DFT results

Hf4ZrTi3O4 (Cm, No. 8) ((010) biaxial strain, ε∥ = +1.6%, ε⊥ = 0) was studied in DFT (r2SCAN) (remark: doubtful), where its energy relative to the unstrained cell equals 9.578 meV/atom.
LiZrPd2 (P6_3/mmc, No. 194) was studied in WC, where its density of states within about 0.2 eV of the Fermi level equals 0.503 states/eV per atom.